{"compound": "wurtzite zinc oxide", "space_group": "P6₃mc, hexagonal", "system": "O-site Se (Se_O), charge +2", "method": "r2SCAN meta-GGA", "remark": "such values missed their lab check", "initial-state O 1s core-level binding energy shift relative to the pristine crystal for an atom 1.9 Å from the defect center [eV]": 2.37, "initial-state O 1s core-level binding energy shift relative to the pristine crystal for an atom 3.1 Å from the defect center [eV]": 0.67, "initial-state O 1s core-level binding energy shift relative to the pristine crystal for an atom 3.2 Å from the defect center [eV]": 0.66, "O 1s ΔBE (initial state, defective minus perfect crystal, 2-atom average at 3.3 Å from the defect center) [eV]": 0.75, "O 1s ΔBE (initial state, defective minus perfect crystal, 2-atom average at 3.4 Å from the defect center) [eV]": 0.68, "O 1s ΔBE (initial state, defective minus perfect crystal, 2-atom average at 3.5 Å from the defect center) [eV]": 0.79}
{"compound": "clean (001) surface of C54-type TiSi₂", "system": "reaction Hf(OiPr)4 → Hf(OiPr)3* + OiPr* (with further changes of bonds; Hf(OiPr)4 = tetraisopropoxohafnium), 1.57 nm² cell, gas at 10 Pa", "method": "transition-state theory on optB88-vdW//r2SCAN+rVV10", "remark": "r2SCAN+rVV10 missed its lab check on sticking probabilities; a higher saddle may lie on the way; a lower path may exist; includes a rearrangement of the surface; other bonds change too; the slab has a lower form", "log10 of the rate constant from the adsorbed state in s⁻¹ at 250 °C": 5.9}
{"compound": "[Ni(C₂H₃N₃)(H₂O)₅]²⁺ complex in water", "system": "octahedral, triplet, ligand bound by 1 ring N, protonated at ring N; ligand, in any protonation state: 1,2,4-triazole", "method": "B3LYP-D4/C-PCM with no outer waters", "bond distance from Ni to the endocyclic N atom of the ligand [Å]": 2.047, "shortest Ni–O(water) distance [Å]": 2.099, "longest Ni–OH2 bond length [Å]": 2.104}
{"compound": "zinc-blende Ge₀.₅Si₀.₅", "system": "Ge-site O (O_Ge), in the growth that favours it most, with chemical potentials relative to the elements of -4.53 eV for O and 0 eV for Ge", "method": "r2SCAN with HSE06 band edges", "remark": "not checked against measurements", "defect formation energy at the valence band maximum (q = 0) [eV]": 4.02, "defect formation energy at the valence band maximum (q = -1) [eV]": 4.63, "defect formation energy at the valence band maximum (q = -2) [eV]": 5.78, "defect formation energy at the valence band maximum (q = -3) [eV]": 7.49, "formation energy (EF = Eg/2) [eV]": 4.02}
{"compound": "silicon-I", "system": "substitutional Be impurity (Be_Si), net spin 1 μB at charge -1 and 0 μB at charge -2", "method": "DD-r2SCAN + one-dimensional multiphonon theory with HSE06 coupling", "remark": "other routes probably dominate; such values missed their lab check badly, and real capture can be far faster", "direct multiphonon-emission cross section for conduction-band electron capture at 300 K, q = -1 [cm²]": 4.7e-22}
{"compound": "gas-phase dissociative ionization e⁻ + ZrCl3(OtBu) → ZrCl2(OtBu)⁺ + Cl + 2 e⁻", "method": "r2SCAN-D4//ωB97X-D3(BJ)", "remark": "not checked against measurements", "thermochemical threshold at 0 K [eV]": 11.90}
{"compound": "gaseous YH(OEt)2", "system": "name: diethoxohydridoyttrium", "method": "binary-encounter-Bethe (BEB) theory on Hartree-Fock orbitals with an ωB97M-V threshold", "remark": "not checked against measurements; Hartree-Fock's electronic state may differ from DFT's", "electron-impact TICS at 70 eV [Å²]": 18.2, "electron-impact TICS at 100 eV [Å²]": 18.0, "electron-impact TICS at 200 eV [Å²]": 14.6, "electron-impact TICS at 500 eV [Å²]": 8.68, "electron-impact TICS at 1000 eV [Å²]": 5.29}
{"compound": "the gas-phase ion-pair formation e⁻ + WH2Cl2 → WHCl2⁺ + H⁻ + e⁻", "method": "PBE0-D3(BJ)//ωB97X-D3(BJ)", "remark": "not checked against measurements", "thermochemical threshold at 0 K [eV]": 10.35}
{"compound": "gaseous Mo(CO)2(N2)⁻", "system": "doublet, anion of: dicarbonyl(dinitrogen)molybdenum", "method": "ωB97X-D3(BJ)", "distance from the molybdenum centre to a ligand carbon atom [Å]": 1.891, "distance from the molybdenum centre to a ligand nitrogen atom [Å]": 1.977, "C-Mo-C bond angle [°]": 83, "bond angle ∠(C–Mo–N) [°]": 89}
{"compound": "interstitial hydrogen in amorphous indium tin oxide (In:Sn = 9:1)", "system": "charge -1, as a hydroxyl whose O is bonded to Sn at 2.20 Å, In at 2.25 Å, In at 2.32 Å, with the next O 1.39 Å from H", "method": "r2SCAN meta-GGA", "remark": "a learned potential made the glass; this method's wavenumbers just missed their lab check", "O-H stretching vibration wavenumber without anharmonic correction [cm⁻¹]": 2054, "R_O-H [Å]": 1.054, "H Bader charge [e]": 0.62}
{"compound": "W(110) (clean surface)", "system": "(cyclopentadienyl)tris(dimethylamido)hafnium adsorbed on a full inhibitor layer of bis(dimethylamino)dimethylsilane (bound by SiMe2(NMe2)2 → SiC4H12N* + C2H6N*; 1.3 per nm²), 1.48 nm² cell", "method": "transition-state theory on optB88-vdW//r2SCAN+rVV10", "remark": "not checked against measurements; with estimated vibrations", "Arrhenius parameter Ea of molecular desorption at 250 °C [eV]": 0.78, "lg(k_des/s⁻¹), molecular desorption, T = 150 °C": 9.8, "lg(k_des/s⁻¹), molecular desorption, T = 250 °C": 11.6, "lg(k_des/s⁻¹), molecular desorption, T = 350 °C": 12.8}
{"compound": "gas-phase dissociative electron attachment e⁻ + GeMeCl2 → GeCl2 + CH3⁻", "method": "r2SCAN-D4//ωB97X-D3(BJ)", "remark": "not checked against measurements", "thermochemical threshold at 0 K [eV]": 1.37}
{"compound": "an SnS-type monolayer of GeSe", "system": "at +2% biaxial strain, in a form with the cell's two metals shifted opposite ways, on the polar form's lattice", "method": "r2SCAN+rVV10", "remark": "not checked against measurements", "energy difference ΔE relative to the polar phase [meV per 4-atom cell]": 217.40}
{"compound": "gas-phase ion-pair formation e⁻ + InH2(NMe3) → InH(NMe3)⁺ + H⁻ + e⁻", "method": "PBE0-D3(BJ)//ωB97X-D3(BJ)", "remark": "not checked against measurements", "thermochemical threshold at 0 K [eV]": 7.65}
{"compound": "amorphous In-Ga-Zn-O (In:Ga:Zn = 1:2:1)", "system": "O atom (bonded to 2 Ga and 1 Zn; 3.83 Å from the defect) at interstitial H (charge +1; as a hydroxyl; nearest metals Ga at 2.3 Å, Zn at 2.4 Å, Ga at 2.5 Å, Zn at 2.7 Å and Ga at 2.9 Å)", "method": "HSE06 on r2SCAN geometries", "remark": "such values missed their lab check; a learned potential made the glass; the sign means little, as η is near 1", "¹⁷O quadrupole coupling C_Q (eQV_zz/h) [MHz]": 2.59}
{"compound": "a-Al₂O₃ with OH coverage of 7.2 nm⁻²", "system": "surface O atom (bonded to 3 Al; 3.8 Å below the adsorbate-free surface's top heavy atom) beside reacted InMe3 (split into C2H6In (on O) and CH3 (on Al)), coverage 0.90 per nm²", "method": "HSE06 ΔSCF on r2SCAN+rVV10 geometries", "remark": "its lab check passed, but had no case like this; one small patch, and a learned potential made the glass; the surface is metastable, as it has a lower form; other products may be lower", "BE(O 1s) relative to E_vac of the surface prior to adsorption (single-line experimental calibration) [eV]": 535.74, "binding energy offset of the oxygen 1s photoemission peak from the substrate's own peak [eV]": -0.25}
{"compound": "amorphous InGaZnO₄", "system": "O atom (bonded to 1 In, 1 Ga and 2 Zn; 3.89 Å from the defect) at interstitial H (charge -1; as a hydroxyl; nearest metals Ga at 2.5 Å, Ga at 2.7 Å, In at 2.8 Å, Ga at 3.2 Å and Zn at 3.2 Å)", "method": "r2SCAN meta-GGA", "remark": "not checked against measurements; a learned potential made the glass; it may ionize in a larger cell; metals trap two of the electrons, and in HSE06 such forms are almost never as stable as charge +1; includes a lasting rearrangement of the glass; without the cell's charged background, about 0.2 eV higher per unit of positive charge; with the core hole its sign may differ", "initial-state O 1s binding energy relative to the average for oxygen in the defect-free film [eV]": 0.16, "initial-state O 1s core-level binding energy shift relative to the same atom in the defect-free structure [eV]": -0.05}
{"compound": "brookite TiO₂(100) (Pbca, free-standing slab, 5 cation layers)", "system": "indexed on a 9.2 × 5.4 × 5.1 Å cell, bare", "method": "one-shot HSE06 on r2SCAN+rVV10 orbitals and geometries", "remark": "not checked against measurements", "surface energy σ (mean of both faces) [J/m2]": 1.01}
{"compound": "Cd3In", "space_group": "Pm-3m", "method": "DFT (PBEsol)", "remark": "the lattice has imaginary phonons at 295 K in one or more functionals", "cell length a [Å]": 4.4498}
{"compound": "Ga-Zn-O in the amorphous phase (Ga:Zn at. ratio 5:1)", "system": "O atom (bonded to 3 Ga; 4.00 Å from the defect) at interstitial H (charge -1; as H on metal; nearest metals Zn at 1.7 Å, Ga at 1.7 Å, Zn at 3.1 Å, Ga at 3.2 Å and Zn at 3.2 Å)", "method": "LAK on r2SCAN geometries", "remark": "such values missed their lab check; a learned potential made the glass; usually not the lowest form at this charge; includes a lasting rearrangement of the glass", "¹⁷O quadrupole coupling C_Q (eQV_zz/h) [MHz]": 5.39}
{"compound": "wurtzite GaN with Mg on 12.5% of the cation sites and Zr on 12.5% of the cation sites", "system": "stress-free, one quasi-random Ga36Mg6Zr6N48 cell", "method": "r2SCAN+rVV10", "mean Born effective charge of nitrogen at right angles to the c axis [e]": -2.72, "mean Born effective charge of nitrogen parallel to the c axis [e]": -2.89}
{"compound": "gas-phase reaction Al(dmap)(CH3)2 → Al(dmap)(CH3) + CH3", "system": "dmap: 1-dimethylamino-2-propoxide", "method": "CCSD(T)//PBE0-D3(BJ)", "remark": "not checked against measurements", "ΔrH(298 K) [kJ mol⁻¹]": 360.4}
{"compound": "NaTl-type LiZn", "space_group": "Fd-3m", "system": "(001) top surface, current along [110], single crystal with fully diffuse surfaces", "method": "r2SCAN + a Boltzmann size-effect model", "remark": "not checked against measurements; its bulk resistivity comes from a calculation that missed its lab check", "ρ(295 K) of a square wire, w = h = 5 nm [μΩ·cm]": 24.6, "ρ(295 K) of a square wire, w = h = 10 nm [μΩ·cm]": 15.7, "ρ(295 K) of a square wire, w = h = 20 nm [μΩ·cm]": 11.2}
{"compound": "the reactant complex of the gas-phase reaction CH3C(O)OH + SiH(OSiH3)3 → H2 + Si(OSiH3)3(OC(O)(CH3))", "system": "singlet; second reactant: a molecular model of a hydride; surface modeled: silica", "method": "PW6B95-D3(BJ)//ωB97X-D3(BJ)", "remark": "not checked against measurements", "relative enthalpy ΔH at 298 K (isolated reactants taken as zero) [kJ mol⁻¹]": -28.0}
{"compound": "bare Mo(110) slab", "system": "Si atom (bonded to O and 3 C) of intact adsorbed SiMe3(OMe), coverage 0.89 per nm²", "method": "r2SCAN ΔSCF on r2SCAN+rVV10 geometries", "remark": "its lab check passed, but had no case like this; the hole is probably overscreened in this small cell", "BE(Si 2p3/2) relative to the Fermi edge with single-line experimental calibration [eV]": 101.77}
{"compound": "amorphous In-Ga-Zn oxide (In:Ga:Zn = 5:1:3)", "system": "H atom (neighbours Ga at 1.74 Å (which has 4 O), In at 2.25 Å (5 O), In at 2.36 Å (5 O); nearest O at 2.56 and 2.66 Å) at an O vacancy holding one H (charge +1; as H on metal; the missing O was bonded to 3 In and 1 Ga; nearest metals Ga at 1.8 Å, In at 2.2 Å, In at 2.3 Å, In at 2.3 Å and In at 3.4 Å)", "method": "r2SCAN meta-GGA", "remark": "such values missed their lab check, which had only other elements; a learned potential made the glass", "²H QCC (C_Q) [MHz]": 0.043, "asymmetry parameter of the nuclear quadrupole interaction": 0.15}
{"compound": "initially bare Pd(110), after adsorbing 14.0 Cl per nm²", "system": "0.86 nm² cell", "method": "r2SCAN+rVV10", "remark": "a rebuilt layer, which a real surface needn't reach; from a provisional projection; its electronic state is in doubt; r2SCAN+rVV10's magnetism here may be an artefact", "average ICOHP between added Cl and its bonded Pd neighbors (2 in all, at least one more than 0.6 Å above it) [eV]": -2.25, "ICOBI_avg(Cl–Pd) for introduced Cl bound to 2 Pd (the highest of them more than 0.6 Å above that Cl)": 0.36}
{"compound": "the sublimation 1/2 Ga2(C8H14BO)2(Me)4(s) → GaBC10H20O(g) (C8H14BO has SMILES [O-]B1C2CCCC1CCC2)", "system": "molecular crystal, space group Ibam, 2 formula units per primitive cell", "method": "r2SCAN+rVV10//rev-vdW-DF2", "remark": "the same calculation in rev-vdW-DF2 missed its lab check on differences between like compounds", "static-lattice sublimation energy [kJ mol⁻¹]": 184.4, "Δ_subH at 298 K (approximated by static Δ_subE − 2RT) [kJ mol⁻¹]": 179.5}
{"compound": "HfF₄(100) slab", "system": "ligand transfer F* + SiCl2(CH3)2 → Cl* + SiFCl(CH3)2, which hands Cl to a top Hf atom (originally bonded to 6 F), 1.52 nm² cell", "method": "transition-state theory on r2SCAN+rVV10", "remark": "this method missed its lab check on barriers", "common logarithm of the reaction frequency per free site in s⁻¹ at 150 °C, gas supplied at 1 Torr": -1.7, "common logarithm of the reaction frequency per free site in s⁻¹ at 250 °C, gas supplied at 1 Torr": -1.4, "common logarithm of the reaction frequency per free site in s⁻¹ at 350 °C, gas supplied at 1 Torr": -1.2, "log10 of the rate constant (s⁻¹) from the adsorbed state at 150 °C": 0.0, "log10 of the rate constant (s⁻¹) from the adsorbed state at 250 °C": 2.3, "log10 of the rate constant (s⁻¹) from the adsorbed state at 350 °C": 3.8}
{"compound": "hydroxylated monoclinic HfO2(-111), with 2.3 terminal OH and 2.3 bridging OH per nm²", "system": "reaction O-H* + (O)2Hf(NEtMe)2* → (O)3Hf(NEtMe)* + HNEtMe (later ligand exchange; following O-H* + Hf(NEtMe)4 → O-Hf(NEtMe)3* + HNEtMe and then O-H* + O-Hf(NEtMe)3* → (O)2Hf(NEtMe)2* + HNEtMe; the grafted Hf is bonded to three O of the surface), 1.31 nm² cell", "method": "transition-state theory on r2SCAN+rVV10", "remark": "this method missed its lab check on barriers; a lower path may exist; the products lie above the transition state", "log10(k/s⁻¹) at 100 °C": -2.1, "log10(k/s⁻¹) at 200 °C": 1.0, "log10(k/s⁻¹) at 300 °C": 3.0, "log10(k/s⁻¹) at 400 °C": 4.5}
{"compound": "AlZr₂", "space_group": "I4/mcm, tetragonal", "system": "r2SCAN structure", "method": "r2SCAN + spin-orbit coupling + Boltzmann transport with a constant mean free path", "remark": "the same calculation in r2SCAN missed its lab check", "295 K Hall concentration (unsigned, from the mean Hall coefficient) [×10²² cm⁻³]": 4.00, "carrier Hall mobility normalised to a mean free path of 1 nm at 295 K [cm² V⁻¹ s⁻¹]": 1.21}
{"compound": "ordered Hf₀.₅Zr₀.₅O₂", "space_group": "P1̄, triclinic", "system": "Zr-site C (C_Zr), an ordered alloy", "method": "DD-RSH-CAM", "remark": "this charge state isn't settled", "shortest C–O bond length, q = -2 [Å]": 1.32, "distance of the C atom from the lattice site, charge -2 [Å]": 0.94}